{"compound": "β-silicon nitride", "space_group": "P63/m, no. 176", "system": "substitutional Mg on the Si site, most stable configuration of each charge state", "method": "r²SCAN", "remark": "not checked against measurements", "transition level ε(-/2-) measured from the VBM [eV]": 0.90, "pressure derivative of the (-1/-2) level position above the valence-band maximum [meV/GPa]": 2, "pressure coefficient of the depth of the (-1/-2) charge transition level below the conduction band edge [meV/GPa]": 13}
{"compound": "Ti_S point defect in suspended monolayer 1T-SnS2", "method": "HSE06", "remark": "the same atoms are lower as another defect; an unsure charge correction; such values missed their lab check", "transition level ε(2+/+) measured from the VBM [eV]": 0.73, "transition level ε(2+/+) measured down from the CBM [eV]": 1.79, "vacuum-aligned ε(+2/+1) [eV]": -6.71}
{"compound": "V_WV_Se vacancy complex on adjacent sites in freestanding monolayer 2H-WSe2", "method": "r2SCAN+rVV10+SOC", "remark": "such values missed their lab check", "transition level ε(-/2-) measured from the VBM [eV]": 1.61, "transition level ε(-/2-) measured down from the CBM [eV]": -0.19, "vacuum-aligned ε(-1/-2) [eV]": -3.48}
{"compound": "monoclinic hafnia", "system": "H-La pair (H_i–La_Hf), overall spin moment 1 μB when the defect charge is +1, 0 μB when it is 0, metastable arrangement when it is 0", "method": "HISS", "remark": "this method missed its lab check", "transition level ε(+/0) measured from the VBM [eV]": 0.99, "transition level ε(+/0) measured down from the CBM [eV]": 5.59}
{"compound": "zinc-blende aluminum arsenide", "system": "C at an interstitial site", "method": "DD-RSH-CAM", "remark": "a lower state may be missing; this method missed its lab check", "transition level ε(+/0) measured from the VBM [eV]": 0.66, "transition level ε(+/0) measured down from the CBM [eV]": 1.58, "transition level ε(0/-) measured from the VBM [eV]": 1.49, "transition level ε(0/-) measured down from the CBM [eV]": 0.74, "transition level ε(-/2-) measured from the VBM [eV]": 1.80, "transition level ε(-/2-) measured down from the CBM [eV]": 0.43}
{"compound": "wurtzite InN", "space_group": "P63mc", "system": "interstitial Ti", "method": "HSE06 + a hydrogenic model with r2SCAN's band mass", "remark": "an unsure finite-size correction; a lower state may be missing; less sure for a partly filled d or f shell; this method missed its lab check", "transition level ε(+/0) measured from the VBM [eV]": 0.68, "transition level ε(+/0) measured down from the CBM [eV]": 0.00}
{"compound": "beta-gallium(III) oxide", "system": "substitutional Cr on the Ga site, 6-coordinate Ga site, mean Ga–O bond length 2.00 Å, spin-only moments 2 μB (charge +1) and 3 μB (charge 0)", "method": "HISS", "remark": "this method missed its lab check", "transition level ε(+/0) measured from the VBM [eV]": 1.36, "transition level ε(+/0) measured down from the CBM [eV]": 4.03}
{"compound": "hydrogen-doped penta-PdSe2 monolayer, hydrogen on the selenium site, free-standing", "method": "rev-vdW-DF2", "remark": "such values missed their lab check", "transition level ε(+/0) measured from the VBM [eV]": 0.33, "transition level ε(+/0) measured down from the CBM [eV]": 1.06, "vacuum-aligned ε(+1/0) [eV]": -5.26, "transition level ε(0/-) measured from the VBM [eV]": 0.76, "transition level ε(0/-) measured down from the CBM [eV]": 0.63, "vacuum-aligned ε(0/-1) [eV]": -4.83}